Simulation summary

VCd₁₂ [Im3̄, no. 204] by PBEsol -> volume 21.0 Å³/atom
Ba2Na2Te2Se [C2/m] by HSE06 -> volume 37.9 Å³/atom
LaLuAl₂O₆ [P4/mmm, no. 123] by HSE06 -> calculated lowest direct bandgap 5.205 eV
LiLa₂FeO₆ [R3̄, no. 148], biaxially strained by -2% in the (112̄0) plane by HSE06 (remark: not the ground state; doubtful) -> effective mass of electrons 1.52 mₑ
C₄H₅N₃O₂ [P1, no. 1], under uniaxial strain of +1.5% in the [100] direction by r²SCAN+D3(BJ) (remark: doubtful) -> effective mass of electrons 2.62 mₑ
Sn₂GeC [I4̄2d, no. 122] by r2SCAN -> volume 21.6 Å³/atom
GdCoGa2 [Cmmm] by MACE-MPA-0 (machine-learned potential) -> Hill-averaged shear modulus GH 39.92 GPa, VRH Young's modulus 103.4 GPa, Poisson's ratio from the Hill-averaged bulk and shear moduli 0.295, aggregate compressional wave velocity VP 4.137 km/s, speed of sound (shear waves, polycrystal) 2.229 km/s, Debye temperature (elastic) 280.8 K
Hf₂SnS₄Se₂ [P3m1, no. 156], at 2 GPa by r²SCAN+D3(BJ) -> directionally averaged hole effective mass (harmonic mean) 0.337 mₑ
ZrCuAl [Imma], on the lattice of TiCuAl by r2SCAN -> average nearest-neighbour interatomic distance 2.605 angstrom, average nearest-neighbor distance at the 16-coordinate Zr site 2.947 angstrom
BiMoN₃ [Ama2, no. 40], under uniaxial strain of -1% in the [100] direction by HSE06 -> largest N–ligand distance in the first coordination shell 2.094 angstrom, strain averaged over the two transverse directions 0.442 %
CsMoBr₆ [R3̄m, no. 166] by AM05 -> calculated E_gap 0.00 eV
Sr₂SnZr₃O₉ [P4/mmm, no. 123] by PBEsol -> calculated E_gap 2.76 eV
WNi7 [P-6m2] by HSE06 (remark: doubtful: a missing or small moment may come from starting with too little spin, or none; without LO-TO splitting) -> highest-frequency Γ mode without LO–TO splitting 300 cm-1
Ti3Si [Cmcm] by r²SCAN+rVV10 -> D(E) averaged from about 0.2 eV below to about 0.2 eV above EF 0.647 states/eV per atom
Mg₅Hg₃ [Cmmm, no. 65] by PBEsol -> enthalpy of formation -0.27 eV/atom; vs experimental value: Mg5Hg3 (P63/mcm): formation enthalpy -217 kJ/mol (298 K, Knudsen effusion mass spectrometry)
SiP₂O₇ [P6₃/m, no. 176], biaxially strained by -2% in the (0001) plane by MACE-MPA-0 (machine-learned potential) -> strain energy per atom 4.513 meV atom⁻¹, mean in-plane stress (negative in compression) -3.129 GPa
PbGeTeO₆ [P6̄c2, no. 188] by r2SCAN -> bulk modulus B0 116 GPa
HfSTe [Aem2, no. 39], [001], [010] shear strain component = +6.75% by HSE06+D3(BJ) -> D(E) averaged from about 0.2 eV below to about 0.2 eV above EF 0.083 states/eV per atom
ZrTi₇N₄ [Amm2, no. 38], under uniaxial strain of +1.6% in the [100] direction by r2SCAN -> lattice constant a 6.227 angstrom, b-axis length 6.978 angstrom, unit-cell edge length c 7.144 angstrom, density 5.160 g/cm3, average nearest-neighbour interatomic distance 2.082 angstrom, shortest N–neighbor distance in the first coordination shell 2.037 angstrom
Y3GeN [Pm-3m] by PET-OMat-S (machine-learned potential) -> bulk modulus B0 91 GPa
Sr₂NiSO₆ [I4/m, no. 87] by SevenNet-0+D3(BJ) (machine-learned potential) (remark: doubtful; without LO-TO splitting) -> highest-frequency Γ mode without LO–TO splitting 754 cm-1
K2Pd [P6/mmm] by PBEsol -> C13 7.88 GPa, C33 27.98 GPa, C44 3.17 GPa, Poisson's ratio from the Hill-averaged bulk and shear moduli 0.400
Ni5GaAs [P4/mmm] by PBEsol+DMFT -> long-time d-shell moment in the paramagnet (maximum over sites) 0.049 μ_B, highest instantaneous on-site magnetic moment of the d electrons 1.000 μ_B, mass enhancement m*/m 1.365
Cd₃Zn₂Se₃Te₂ [Cm, no. 8], under uniaxial strain of -2.25% in the [100] direction by PBEsol -> effective mass of electrons 0.06 mₑ